DFT results

crystal; space group; system; method; remark; result
InAlO₃; R32; +1.5% uniaxial strain along [1-100]; LDA; -; computed direct gap Eg,dir 2.768 eV
Ge₃BiGaTe₆; R3m; +2.4% biaxial strain in the (0001) plane; r²SCAN; doubtful: the average over energy may be far from the value at the Fermi level itself, and can even change the other way; D(E) averaged from about 0.4 eV below to about 0.4 eV above EF 0.340 states/eV per atom
SrSnTi₂O₆; I4̄2m; -; GGA-PBEsol; -; heat of formation -2.81 eV per atom
Zn2SSe; Cm; -; PBE0@PBE; -; computed direct gap Eg,dir 3.522 eV